Relaxed structures from a DFT study of these cases:
- MoCl5 adsorbed on a full inhibitor layer of benzoic acid (bound by PhCOOH + OH* → C7H5O2* + H2O; 4.5 per nm²) on amorphous Al2O3 with 7.2 OH per nm²
- the reaction [C7H5O2]* + MoCl5 → Cl* + [C7H5O2]MoCl4* at a full inhibitor layer of benzoic acid (bound by PhCOOH + OH* → C7H5O2* + H2O; 4.5 per nm²) on amorphous Al2O3 with 7.2 OH per nm²
- the reaction MoCl5 → MoCl4* + Cl* at a full inhibitor layer of benzoic acid (bound by PhCOOH + OH* → C7H5O2* + H2O; 4.5 per nm²) on amorphous Al2O3 with 7.2 OH per nm²
- the reaction O-H* + MoCl5 → O-MoCl4* + HCl at a full inhibitor layer of benzoic acid (bound by PhCOOH + OH* → C7H5O2* + H2O; 4.5 per nm²) on amorphous Al2O3 with 7.2 OH per nm²
- MoCl5 adsorbed on a full inhibitor layer of benzoic acid (bound by PhCOOH + OH* → C7H5O2* + H2O; 4.5 per nm²), less one molecule per cell, on amorphous Al2O3 with 7.2 OH per nm²
- the reaction O-H* + MoCl5 → O-MoCl4* + HCl at a full inhibitor layer of benzoic acid (bound by PhCOOH + OH* → C7H5O2* + H2O; 4.5 per nm²), less one molecule per cell, on amorphous Al2O3 with 7.2 OH per nm²
- the reaction MoCl5 → MoCl4* + Cl* at a full inhibitor layer of benzoic acid (bound by PhCOOH + OH* → C7H5O2* + H2O; 4.5 per nm²), less one molecule per cell, on amorphous Al2O3 with 7.2 OH per nm²
- the reaction [C7H5O2]* + MoCl5 → Cl* + [C7H5O2]MoCl4* at a full inhibitor layer of benzoic acid (bound by PhCOOH + OH* → C7H5O2* + H2O; 4.5 per nm²), less one molecule per cell, on amorphous Al2O3 with 7.2 OH per nm²

They can include metastable forms and reference structures, such as a clean host or a free molecule. Learned potentials proposed many of the starting structures, and made any amorphous part.

A slab (Al36C28Cl5H30MoO65, net moment 1 μB), relaxed in r2SCAN+rVV10 with the first 52 atoms held:
165
Lattice="10.3634 0 0 -0.0736 10.699 0 0 0 32.5" pbc="T T F"
H 0.559 4.656 6
H 9.607 0.713 6.199
H 5.632 10.403 6.731
O 0.467 5.129 6.829
O 9.748 10.666 6.761
H 9.216 6.821 7.071
O 5.081 10.394 7.52
H 5.85 3.325 7.611
H 1.074 0.032 7.696
O 8.667 6.339 7.703
O 9.895 2.857 7.856
O 7.309 9.059 7.923
O 7.394 1.112 8.008
O 5.21 2.731 8.013
O 2.407 3.369 8.13
Al 9.449 4.684 8.081
Al 1.776 5.05 8.104
O 2.843 6.349 8.106
Al 8.641 10.293 8.097
O 1.708 0.529 8.281
Al 1.059 2.227 8.485
Al 5.694 1.061 8.626
O 7.882 4.029 8.639
O 9.609 8.793 8.656
Al 8.473 2.212 8.85
Al 5.698 9.097 8.78
Al 8.071 7.672 8.858
O 3.776 9.044 9.201
Al 3.864 3.176 9.336
O 0.419 4.942 9.326
O 9.387 0.712 9.424
Al 3.141 7.388 9.432
O 4.031 1.361 9.509
O 6.329 7.542 9.528
Al 2.936 10.63 9.5
O 5.972 10.427 9.972
Al 6.879 4.149 10.114
O 0.801 2.328 10.245
O 5.134 4.168 10.174
Al 10.305 8.272 10.16
O 1.593 7.613 10.329
O 9.011 7.104 10.36
O 7.605 2.534 10.503
O 2.728 4.054 10.619
Al 0.226 0.58 10.739
O 4.096 6.629 10.674
Al 0.954 4.024 10.781
O 1.936 10.629 10.955
O 7.274 5.504 11.122
Al 5.875 6.843 11.183
O 9.971 9.604 11.252
Al 4.009 4.947 11.604
Al 5.926 10.106 11.637
Al 8.882 5.936 11.675
O 10.055 4.581 11.937
Al 8.051 1.807 12.118
Al 2.018 7.313 12.07
O 9.758 1.263 12.25
O 6.411 8.402 12.157
O 4.421 10.525 12.468
O 6.901 0.538 12.605
O 2.468 5.672 12.555
O 5.244 5.97 12.624
O 0.349 7.583 12.721
Al 2.573 10.429 12.703
O 4.494 3.586 12.796
Al 10.098 9.253 12.911
O 2.818 8.548 13.026
O 2.288 1.495 13.203
O 7.626 3.084 13.257
O 8.72 6.146 13.437
O 0.922 10.256 13.601
Al 3.499 2.54 13.779
Al 5.996 3.307 13.808
Al 9.623 4.495 13.818
Al 7.084 8.315 13.816
Al 0.436 1.255 13.862
Al 5.383 0.188 14.01
O 8.801 8.833 14.049
O 0.033 2.953 14.297
Al 2.268 5.425 14.286
Al 5.16 6.087 14.331
Al 10.051 7.085 14.384
O 5.049 1.861 14.482
O 0.574 5.545 14.563
O 6.537 9.78 14.728
O 2.567 3.727 14.78
O 3.526 6.566 14.847
O 3.689 10.112 14.808
O 9.167 0.868 14.917
H 1.631 3.376 14.857
O 6.552 7.029 14.871
Al 2.886 8.367 14.86
O 5.896 4.614 14.975
O 1.117 8.012 15.234
O 8.638 4.34 15.373
Al 8.17 10.194 15.448
Al 9.058 2.591 15.561
H 3.399 10.55 15.621
Al 7.341 5.493 15.723
O 1.386 1.207 15.788
O 9.056 6.966 16.006
H 1.197 7.691 16.185
O 7.522 2.383 16.592
O 3.389 8.467 16.654
O 8.971 9.083 16.716
C 0.896 1.601 16.875
C 9.11 7.852 16.939
O 7.414 0.197 16.984
O 10.195 2.307 16.992
H 3.518 1.078 17.281
C 7.29 1.398 17.354
O 6.787 5.604 17.353
O 1.781 7.237 17.604
C 2.891 7.795 17.635
H 9.518 5.322 17.736
H 5.541 8.268 17.889
H 7.151 6.15 18.045
C 1.554 1.189 18.14
C 2.916 0.893 18.164
C 9.34 7.389 18.312
H 6.477 3.751 18.417
C 9.506 6.022 18.562
C 6.904 1.663 18.754
C 5.084 7.987 18.832
C 3.718 7.713 18.867
C 6.524 2.948 19.149
H 9.323 9.367 19.137
H 4.56 0.18 19.337
C 3.503 0.406 19.321
C 0.787 1.02 19.295
H 10.097 1.276 19.274
C 9.403 8.311 19.359
H 7.205 10.341 19.355
C 6.994 0.631 19.691
C 9.643 5.578 19.867
C 5.839 7.874 19.993
H 6.907 8.055 19.968
H 9.734 4.517 20.068
H 2.044 7.149 20.07
C 3.109 7.351 20.068
C 1.372 0.501 20.443
C 2.728 0.189 20.455
C 6.23 3.185 20.486
Cl 2.577 3.889 20.556
C 9.569 7.861 20.659
H 5.931 4.18 20.801
C 9.659 6.494 20.915
C 6.718 0.882 21.025
C 3.861 7.274 21.232
C 5.23 7.523 21.193
H 0.772 0.35 21.333
H 3.112 10.477 21.346
C 6.333 2.159 21.423
H 9.616 8.572 21.476
H 6.792 0.082 21.754
H 9.753 6.139 21.934
H 5.821 7.441 22.099
H 3.387 7.016 22.172
H 6.113 2.358 22.465
Cl -0.022 3.08 22.495
Mo 2.187 3.73 22.7
Cl 4.3 4.384 23.368
Cl 2.58 1.765 23.73
Cl 1.428 5.552 23.803

A slab (Al36C28H30O65), relaxed in r2SCAN+rVV10 with the first 52 atoms held:
159
Lattice="10.3634 0 0 -0.0736 10.699 0 0 0 30" pbc="T T F"
H 0.559 4.656 6
H 9.607 0.713 6.199
H 5.632 10.403 6.731
O 0.467 5.129 6.829
O 9.748 10.666 6.761
H 9.216 6.821 7.071
O 5.081 10.394 7.52
H 5.85 3.325 7.611
H 1.074 0.032 7.696
O 8.667 6.339 7.703
O 9.895 2.857 7.856
O 7.309 9.059 7.923
O 7.394 1.112 8.008
O 5.21 2.731 8.013
O 2.407 3.369 8.13
Al 9.449 4.684 8.081
Al 1.776 5.05 8.104
O 2.843 6.349 8.106
Al 8.641 10.293 8.097
O 1.708 0.529 8.281
Al 1.059 2.227 8.485
Al 5.694 1.061 8.626
O 7.882 4.029 8.639
O 9.609 8.793 8.656
Al 8.473 2.212 8.85
Al 5.698 9.097 8.78
Al 8.071 7.672 8.858
O 3.776 9.044 9.201
Al 3.864 3.176 9.336
O 0.419 4.942 9.326
O 9.387 0.712 9.424
Al 3.141 7.388 9.432
O 4.031 1.361 9.509
O 6.329 7.542 9.528
Al 2.936 10.63 9.5
O 5.972 10.427 9.972
Al 6.879 4.149 10.114
O 0.801 2.328 10.245
O 5.134 4.168 10.174
Al 10.305 8.272 10.16
O 1.593 7.613 10.329
O 9.011 7.104 10.36
O 7.605 2.534 10.503
O 2.728 4.054 10.619
Al 0.226 0.58 10.739
O 4.096 6.629 10.674
Al 0.954 4.024 10.781
O 1.936 10.629 10.955
O 7.274 5.504 11.122
Al 5.875 6.843 11.183
O 9.971 9.604 11.252
Al 4.009 4.947 11.604
Al 5.925 10.109 11.637
Al 8.879 5.938 11.678
O 10.059 4.588 11.94
Al 8.042 1.809 12.119
Al 2.014 7.311 12.069
O 6.406 8.404 12.15
O 9.752 1.269 12.246
O 2.461 5.667 12.545
O 4.418 10.527 12.462
O 6.901 0.537 12.603
O 5.246 5.968 12.622
O 0.353 7.586 12.74
Al 2.575 10.431 12.717
O 4.494 3.599 12.808
Al 10.095 9.254 12.914
O 2.818 8.539 13.028
O 2.28 1.506 13.194
O 7.614 3.076 13.265
O 8.725 6.15 13.441
O 0.916 10.269 13.593
Al 0.427 1.259 13.846
Al 3.493 2.546 13.774
Al 5.993 3.319 13.829
Al 9.643 4.51 13.818
Al 7.07 8.33 13.809
Al 5.356 0.197 14.014
O 8.787 8.843 14.047
O 0.044 2.956 14.287
Al 2.273 5.417 14.274
Al 5.161 6.091 14.327
Al 10.044 7.1 14.409
O 5.038 1.871 14.488
O 0.587 5.569 14.573
O 6.506 9.786 14.72
H 1.625 3.372 14.849
O 2.563 3.726 14.782
O 3.518 6.561 14.831
O 3.614 10.161 14.773
O 9.159 0.863 14.917
O 6.541 7.044 14.86
Al 2.875 8.357 14.857
O 5.906 4.632 15
O 1.086 8.083 15.25
O 8.649 4.342 15.352
Al 8.134 10.2 15.449
Al 9.054 2.595 15.539
H 3.244 10.655 15.521
Al 7.394 5.541 15.71
O 1.423 1.232 15.828
O 9.002 6.937 15.988
H 1.024 8.406 16.19
O 7.543 2.4 16.604
O 3.431 8.418 16.602
O 8.854 9.039 16.719
C 0.944 1.719 16.881
C 9.04 7.816 16.942
O 7.385 0.218 16.976
O 10.188 2.341 16.959
H 3.63 1.703 17.262
C 7.381 1.412 17.381
O 6.993 5.722 17.395
H 6.128 5.395 17.645
H 9.806 5.351 17.666
C 2.778 8.624 17.694
O 1.569 8.9 17.733
H 5.329 7.742 17.919
C 1.681 1.638 18.166
C 3.073 1.657 18.193
C 9.382 7.367 18.288
C 9.789 6.046 18.497
H 7.527 3.787 18.628
C 7.231 1.663 18.827
C 4.891 7.99 18.878
C 3.586 8.484 18.938
H 9.074 9.304 19.152
H 10.24 1.627 19.325
C 7.359 2.965 19.317
C 9.363 8.279 19.346
H 6.82 10.294 19.297
C 0.96 1.622 19.362
C 3.737 1.686 19.412
H 4.815 1.742 19.436
C 7.016 0.593 19.7
C 10.177 5.643 19.765
H 0.146 4.624 19.928
H 6.621 7.393 19.989
C 5.618 7.803 20.046
C 3.022 8.813 20.169
H 2.009 9.196 20.188
C 1.63 1.605 20.576
C 3.02 1.648 20.601
C 9.734 7.865 20.613
C 7.264 3.19 20.684
C 10.146 6.55 20.821
C 6.926 0.827 21.063
H 7.36 4.199 21.067
C 5.053 8.137 21.274
C 3.759 8.65 21.333
H 9.72 8.569 21.437
H 1.067 1.573 21.502
H 3.551 1.653 21.546
C 7.05 2.124 21.554
H 6.669 10.697 21.736
H 0.094 6.234 21.81
H 5.619 7.993 22.188
H 3.325 8.915 22.291
H 6.974 2.306 22.621

A slab (Al36C28H30O65), relaxed in r2SCAN+rVV10 with the first 52 atoms held:
159
Lattice="10.3634 0 0 -0.0736 10.699 0 0 0 30" pbc="T T F"
H 0.559 4.656 6
H 9.607 0.713 6.199
H 5.632 10.403 6.731
O 0.467 5.129 6.829
O 9.748 10.666 6.761
H 9.216 6.821 7.071
O 5.081 10.394 7.52
H 5.85 3.325 7.611
H 1.074 0.032 7.696
O 8.667 6.339 7.703
O 9.895 2.857 7.856
O 7.309 9.059 7.923
O 7.394 1.112 8.008
O 5.21 2.731 8.013
O 2.407 3.369 8.13
Al 9.449 4.684 8.081
Al 1.776 5.05 8.104
O 2.843 6.349 8.106
Al 8.641 10.293 8.097
O 1.708 0.529 8.281
Al 1.059 2.227 8.485
Al 5.694 1.061 8.626
O 7.882 4.029 8.639
O 9.609 8.793 8.656
Al 8.473 2.212 8.85
Al 5.698 9.097 8.78
Al 8.071 7.672 8.858
O 3.776 9.044 9.201
Al 3.864 3.176 9.336
O 0.419 4.942 9.326
O 9.387 0.712 9.424
Al 3.141 7.388 9.432
O 4.031 1.361 9.509
O 6.329 7.542 9.528
Al 2.936 10.63 9.5
O 5.972 10.427 9.972
Al 6.879 4.149 10.114
O 0.801 2.328 10.245
O 5.134 4.168 10.174
Al 10.305 8.272 10.16
O 1.593 7.613 10.329
O 9.011 7.104 10.36
O 7.605 2.534 10.503
O 2.728 4.054 10.619
Al 0.226 0.58 10.739
O 4.096 6.629 10.674
Al 0.954 4.024 10.781
O 1.936 10.629 10.955
O 7.274 5.504 11.122
Al 5.875 6.843 11.183
O 9.971 9.604 11.252
Al 4.009 4.947 11.604
Al 5.924 10.11 11.64
Al 8.879 5.936 11.676
O 10.053 4.579 11.933
Al 8.05 1.81 12.119
Al 2.015 7.316 12.073
O 6.409 8.408 12.159
O 9.756 1.252 12.263
O 4.419 10.523 12.479
O 6.902 0.541 12.606
O 2.469 5.676 12.552
O 5.247 5.966 12.62
O 0.344 7.578 12.719
Al 2.571 10.426 12.7
O 4.493 3.591 12.801
Al 10.093 9.249 12.91
O 2.816 8.549 13.037
O 2.297 1.482 13.209
O 7.623 3.104 13.232
O 8.714 6.136 13.44
O 0.924 10.242 13.604
Al 3.503 2.538 13.783
Al 6.001 3.321 13.806
Al 9.622 4.479 13.805
Al 7.085 8.334 13.819
Al 0.441 1.235 13.881
Al 5.381 0.192 14.02
O 8.805 8.829 14.053
O 0.061 2.944 14.288
Al 2.268 5.424 14.283
Al 5.168 6.092 14.324
Al 10.042 7.079 14.384
O 5.06 1.87 14.482
O 0.572 5.54 14.551
O 6.542 9.795 14.734
H 1.602 3.382 14.792
O 2.553 3.723 14.764
O 3.532 6.563 14.844
O 3.714 10.096 14.845
O 6.549 7.044 14.863
Al 2.884 8.367 14.872
O 9.176 0.88 14.977
O 5.913 4.627 14.984
O 1.111 7.998 15.247
O 8.649 4.323 15.356
Al 8.146 10.214 15.485
Al 9.131 2.609 15.616
Al 7.391 5.524 15.702
H 3.455 10.553 15.659
O 1.409 1.163 15.78
O 9.035 6.932 16.004
H 1.209 7.599 16.164
O 3.373 8.416 16.681
O 8.874 9.042 16.72
C 1.092 1.795 16.819
O 7.685 2.411 16.753
C 9.069 7.819 16.945
O 7.377 0.227 17.013
O 0.016 2.479 16.958
O 6.997 5.709 17.382
C 7.412 1.404 17.468
O 1.86 6.993 17.509
C 2.937 7.605 17.59
H 2.607 10.473 17.65
H 6.115 5.452 17.655
H 9.522 5.306 17.798
H 5.532 8.338 17.915
C 2.008 1.79 17.982
C 2.774 0.66 18.267
C 9.376 7.39 18.311
H 1.518 3.804 18.54
C 9.57 6.035 18.596
C 2.104 2.926 18.787
H 7.341 3.762 18.752
C 3.798 7.424 18.788
C 5.124 7.855 18.796
C 7.188 1.622 18.912
H 9.368 9.395 19.076
C 9.49 8.347 19.322
H 6.939 10.231 19.343
C 3.617 0.658 19.369
C 7.23 2.92 19.428
H 4.122 10.47 19.601
C 7.052 0.527 19.767
C 2.973 2.928 19.868
C 9.815 5.64 19.901
H 2.237 6.441 19.867
C 3.267 6.774 19.905
C 5.915 7.628 19.916
H 6.958 7.919 19.911
H 9.939 4.588 20.128
C 3.718 1.793 20.167
H 3.077 3.821 20.474
C 9.757 7.948 20.622
C 7.147 3.111 20.8
C 9.899 6.593 20.913
H 4.391 1.796 21.014
C 4.053 6.572 21.028
C 5.38 6.996 21.032
C 6.982 0.724 21.137
H 7.184 4.117 21.201
H 9.85 8.688 21.406
C 7.036 2.017 21.653
H 6.807 10.572 21.8
H 3.639 6.078 21.9
H 10.092 6.279 21.933
H 6.002 6.828 21.904
H 6.986 2.171 22.725

A slab (Al36C28Cl5H30MoO65, net moment 1 μB), relaxed in r2SCAN+rVV10 with the first 52 atoms held:
165
Lattice="10.3634 0 0 -0.0736 10.699 0 0 0 32.5" pbc="T T F"
H 0.559 4.656 6
H 9.607 0.713 6.199
H 5.632 10.403 6.731
O 0.467 5.129 6.829
O 9.748 10.666 6.761
H 9.216 6.821 7.071
O 5.081 10.394 7.52
H 5.85 3.325 7.611
H 1.074 0.032 7.696
O 8.667 6.339 7.703
O 9.895 2.857 7.856
O 7.309 9.059 7.923
O 7.394 1.112 8.008
O 5.21 2.731 8.013
O 2.407 3.369 8.13
Al 9.449 4.684 8.081
Al 1.776 5.05 8.104
O 2.843 6.349 8.106
Al 8.641 10.293 8.097
O 1.708 0.529 8.281
Al 1.059 2.227 8.485
Al 5.694 1.061 8.626
O 7.882 4.029 8.639
O 9.609 8.793 8.656
Al 8.473 2.212 8.85
Al 5.698 9.097 8.78
Al 8.071 7.672 8.858
O 3.776 9.044 9.201
Al 3.864 3.176 9.336
O 0.419 4.942 9.326
O 9.387 0.712 9.424
Al 3.141 7.388 9.432
O 4.031 1.361 9.509
O 6.329 7.542 9.528
Al 2.936 10.63 9.5
O 5.972 10.427 9.972
Al 6.879 4.149 10.114
O 0.801 2.328 10.245
O 5.134 4.168 10.174
Al 10.305 8.272 10.16
O 1.593 7.613 10.329
O 9.011 7.104 10.36
O 7.605 2.534 10.503
O 2.728 4.054 10.619
Al 0.226 0.58 10.739
O 4.096 6.629 10.674
Al 0.954 4.024 10.781
O 1.936 10.629 10.955
O 7.274 5.504 11.122
Al 5.875 6.843 11.183
O 9.971 9.604 11.252
Al 4.009 4.947 11.604
Al 5.934 10.128 11.643
Al 8.876 5.936 11.686
O 10.043 4.574 11.929
Al 8.069 1.816 12.109
Al 2.008 7.303 12.072
O 6.41 8.417 12.147
O 9.767 1.244 12.271
O 4.428 10.524 12.482
O 6.921 0.559 12.597
O 2.46 5.666 12.554
O 5.244 5.97 12.613
O 0.316 7.555 12.715
Al 2.58 10.417 12.712
O 4.506 3.589 12.787
Al 10.087 9.243 12.911
O 2.803 8.539 13.032
O 2.304 1.475 13.215
O 7.669 3.138 13.206
O 8.68 6.087 13.474
O 0.923 10.225 13.617
Al 3.514 2.541 13.774
Al 6.028 3.32 13.771
Al 9.591 4.414 13.789
Al 7.069 8.368 13.805
Al 0.457 1.222 13.884
Al 5.352 0.194 14.045
O 8.791 8.842 14.047
O 0.078 2.922 14.283
Al 2.26 5.417 14.293
Al 5.161 6.093 14.316
Al 10.048 7.037 14.378
O 5.078 1.885 14.47
O 0.554 5.495 14.535
O 6.531 9.809 14.724
H 1.622 3.372 14.803
O 2.569 3.718 14.764
O 3.533 6.56 14.824
O 6.535 7.069 14.836
O 3.663 10.13 14.811
O 5.978 4.644 14.925
Al 2.889 8.357 14.872
O 9.226 0.88 15.05
O 1.118 7.931 15.259
O 8.649 4.279 15.398
Al 8.142 10.212 15.491
Al 7.456 5.575 15.555
H 3.329 10.587 15.599
Al 9.238 2.612 15.704
O 1.504 1.119 15.829
O 8.977 6.918 15.951
H 1.282 7.452 16.126
O 3.385 8.48 16.65
O 8.894 9.015 16.726
C 1.202 1.779 16.852
O 0.251 2.637 16.903
C 9.121 7.794 16.919
O 7.343 0.251 16.951
O 8.029 2.351 17.081
O 2.124 6.796 17.396
C 7.795 1.23 17.623
H 9.673 5.24 17.606
Cl 6.614 5.843 17.635
C 2.995 7.665 17.579
H 1.43 10.164 18.123
C 1.865 1.579 18.158
C 9.579 7.31 18.211
C 9.787 5.94 18.424
H 4.839 9.515 18.365
H 2.278 3.668 18.461
C 1.845 0.306 18.718
C 2.29 2.678 18.905
C 3.559 7.892 18.935
C 8.139 1.027 19.037
H 6.588 4.533 18.986
H 9.352 2.783 19.094
H 9.689 9.278 19.057
C 9.809 8.222 19.246
C 4.452 8.933 19.193
H 7.022 9.861 19.196
C 9.024 1.917 19.651
C 10.148 5.496 19.683
C 7.659 10.572 19.705
O 6.482 3.903 19.788
H 2.354 6.346 19.768
H 10.317 4.442 19.859
C 2.203 0.139 20.048
C 3.04 7.151 19.995
C 2.724 2.487 20.208
C 10.174 7.767 20.499
C 4.771 9.255 20.505
H 2.068 9.856 20.5
C 10.318 6.404 20.724
H 5.41 10.101 20.716
C 2.659 1.223 20.787
H 3.091 3.327 20.786
C 9.513 1.638 20.914
C 8.105 10.329 20.995
Cl 6.867 6.481 21.202
C 3.348 7.488 21.303
H -0.024 8.475 21.302
H 10.236 2.3 21.373
Mo 6.472 4.224 21.541
H 7.77 9.44 21.519
C 9.08 0.502 21.592
C 4.211 8.546 21.56
H 0.221 6.044 21.711
H 2.976 1.085 21.814
Cl 6.037 2.014 22.121
H 2.908 6.935 22.122
H 9.448 0.301 22.592
H 4.446 8.822 22.581
Cl 4.57 4.761 22.658
Cl 8.373 4.142 22.78

A slab (Al36C28Cl5H30MoO65, net moment 1 μB), relaxed in r2SCAN+rVV10 with the first 52 atoms held:
165
Lattice="10.3634 0 0 -0.0736 10.699 0 0 0 32.5" pbc="T T F"
H 0.559 4.656 6
H 9.607 0.713 6.199
H 5.632 10.403 6.731
O 0.467 5.129 6.829
O 9.748 10.666 6.761
H 9.216 6.821 7.071
O 5.081 10.394 7.52
H 5.85 3.325 7.611
H 1.074 0.032 7.696
O 8.667 6.339 7.703
O 9.895 2.857 7.856
O 7.309 9.059 7.923
O 7.394 1.112 8.008
O 5.21 2.731 8.013
O 2.407 3.369 8.13
Al 9.449 4.684 8.081
Al 1.776 5.05 8.104
O 2.843 6.349 8.106
Al 8.641 10.293 8.097
O 1.708 0.529 8.281
Al 1.059 2.227 8.485
Al 5.694 1.061 8.626
O 7.882 4.029 8.639
O 9.609 8.793 8.656
Al 8.473 2.212 8.85
Al 5.698 9.097 8.78
Al 8.071 7.672 8.858
O 3.776 9.044 9.201
Al 3.864 3.176 9.336
O 0.419 4.942 9.326
O 9.387 0.712 9.424
Al 3.141 7.388 9.432
O 4.031 1.361 9.509
O 6.329 7.542 9.528
Al 2.936 10.63 9.5
O 5.972 10.427 9.972
Al 6.879 4.149 10.114
O 0.801 2.328 10.245
O 5.134 4.168 10.174
Al 10.305 8.272 10.16
O 1.593 7.613 10.329
O 9.011 7.104 10.36
O 7.605 2.534 10.503
O 2.728 4.054 10.619
Al 0.226 0.58 10.739
O 4.096 6.629 10.674
Al 0.954 4.024 10.781
O 1.936 10.629 10.955
O 7.274 5.504 11.122
Al 5.875 6.843 11.183
O 9.971 9.604 11.252
Al 4.009 4.947 11.604
Al 8.88 5.928 11.687
Al 5.947 10.138 11.65
O 10.038 4.554 11.936
Al 8.082 1.827 12.105
Al 1.996 7.293 12.069
O 6.403 8.408 12.137
O 9.783 1.267 12.273
O 4.427 10.516 12.489
O 6.949 0.57 12.579
O 2.454 5.661 12.558
O 5.249 5.965 12.617
O 0.292 7.537 12.699
Al 2.57 10.412 12.697
O 4.527 3.583 12.779
Al 10.08 9.232 12.909
O 2.779 8.539 13.025
O 2.305 1.475 13.186
O 7.697 3.155 13.216
O 8.659 6.06 13.48
O 0.914 10.224 13.614
Al 3.51 2.546 13.748
Al 6.042 3.311 13.776
Al 9.553 4.371 13.808
Al 7.049 8.328 13.795
Al 0.458 1.225 13.876
O 8.761 8.843 14.02
Al 5.283 0.168 14.076
Al 2.247 5.424 14.303
Al 5.164 6.079 14.322
O 0.098 2.913 14.352
Al 10.017 7.007 14.359
O 5.065 1.876 14.469
O 0.533 5.477 14.529
O 2.573 3.722 14.744
O 6.48 9.777 14.672
H 1.62 3.373 14.783
O 3.535 6.576 14.798
O 3.617 10.12 14.834
O 5.976 4.627 14.948
O 6.532 7.047 14.864
Al 2.851 8.353 14.867
O 9.227 0.873 15.043
O 1.071 7.92 15.223
Al 8.087 10.231 15.413
O 8.653 4.243 15.451
H 3.193 10.636 15.544
Al 7.455 5.552 15.614
O 1.629 1.161 15.756
Al 9.275 2.572 15.784
O 8.96 6.933 15.958
H 1.232 7.39 16.054
O 3.238 8.441 16.678
O 8.765 9.05 16.672
O 7.204 0.31 16.793
C 1.341 1.749 16.829
H 4.041 2.078 16.776
C 9.084 7.856 16.885
O 0.261 2.406 17.02
O 8.08 2.304 17.184
O 2.159 6.548 17.186
C 2.914 7.487 17.493
C 7.658 1.186 17.593
H 9.8 5.384 17.658
Cl 6.686 5.673 17.723
C 3.646 1.935 17.776
C 2.281 1.731 17.975
C 9.658 7.476 18.162
C 9.983 6.136 18.415
H 5.535 2.264 18.736
H 3.609 9.728 18.827
H 6.433 9.799 18.846
C 4.489 2.025 18.876
C 3.428 7.589 18.878
H 9.705 9.499 18.895
C 7.746 0.849 19.021
C 9.946 8.467 19.112
H 3.324 5.474 19.194
C 1.775 1.581 19.265
H 0.711 1.431 19.403
C 3.689 8.838 19.44
H 9.007 2.522 19.462
C 7.054 10.391 19.508
C 0.195 5.794 19.624
H 7.18 6.342 19.575
C 3.532 6.434 19.652
H 0.459 4.761 19.82
C 8.556 1.62 19.857
C 3.989 1.842 20.161
C 0.176 8.115 20.308
C 2.632 1.605 20.354
O 7.376 6.674 20.504
C 0.472 6.779 20.567
C 4.002 8.93 20.79
C 7.252 10.012 20.825
H 4.66 1.893 21.01
Cl 6.561 3.919 21.032
C 3.881 6.528 20.989
H 0.405 8.874 21.045
C 8.78 1.211 21.164
H 6.777 9.119 21.205
H 4.173 9.901 21.236
H 2.242 1.454 21.354
H 0.931 6.509 21.509
C 8.163 0.064 21.647
H 3.97 5.63 21.588
C 4.097 7.778 21.564
H 9.422 1.796 21.809
Mo 7.549 5.754 22.039
Cl 9.338 4.483 22.593
H 4.344 7.854 22.617
H 8.261 10.444 22.669
Cl 8.502 7.562 23.147
Cl 5.961 5.678 23.651
